First-principles data

B3LYP-D4/C-PCM run on the first transition state in the aqueous cleavage of the Si-C bond of Si(OH)3-CH2SiH3 (a cluster model of SiC or SiCO) by HF, 6 further explicit waters, etchant at 1 mol/L, dissociative path; at this point: H transfer finished: Si–C distance to the leaving group = 1.949 angstrom, unsigned wavenumber of the imaginary mode = 784 cm⁻¹
B3LYP-D4/C-PCM run on first transition state of OH⁻-driven Si-C bond cleavage in water for Si(OH)3-CH3, a cluster representing low-k organosilicate glass (OSG), 2 further explicit waters, etchant at 1 mol/L, associative path; at this point: Si-O forms finished: Si–C distance to the leaving group = 1.865 angstrom, unsigned wavenumber of the imaginary mode = 186 cm⁻¹, Si-O distance (forming bond) = 2.323 angstrom, ∠(incoming group···central atom–leaving group) = 84 deg
ωB97X-D3(BJ) run on transition state of the gas-phase reaction RuCp2 + Si(OCH3)(OSiH3)3 → Ru(CH3O)Cp + Si(OSiH3)3(cyclo[CHCHCHCHCH]), singlet path, step 1 of 2; second reactant: a molecular model of a methoxy group; surface modeled: silica (remark: another of the model's groups binds in the highest saddle, which may lie too low) finished: Si-C bond distance (bond that forms during the reaction) = 2.12 angstrom, MBO of the Si–C bond that forms in the reaction = 0.64
B3LYP-D4/C-PCM run on the intermediate in the aqueous oxidation of the Si-C bond of Si(OSiH3)2(OH)-CH3 (a cluster model of a low-k organosilicate) by H2O2 with F⁻, 3 further explicit waters, etchant at 1 mol/L, its parts already together, multistep oxidation; at this point: adduct finished: Si–C distance to the leaving group = 1.871 angstrom
B3LYP-D4/C-PCM run on transition state in the aqueous cleavage of the Si-C bond of SiH-CH2 at a corner of the cage Si4(CH2)6, whose other corners bear H (a cluster model of SiC) by HF2⁻, 3 further explicit waters, etchant at 1 mol/L, direct path with no adduct; at this point: Si-F forms, Si-C breaks and H transfer finished: Si–C distance to the leaving group = 2.545 angstrom, unsigned wavenumber of the imaginary mode = 698 cm⁻¹, Si-F distance (forming bond) = 1.780 angstrom, ∠(incoming group···central atom–leaving group) = 170 deg
B3LYP-D4/C-PCM run on the second transition state in the aqueous cleavage of the Si-C bond of Si(OH)3-CH3 (a cluster model of a low-k organosilicate) by OH⁻, no further explicit waters, etchant at 1 mol/L, associative path; at this point: Si-C breaks and H transfer finished: Si–C distance to the leaving group = 2.787 angstrom, unsigned wavenumber of the imaginary mode = 341 cm⁻¹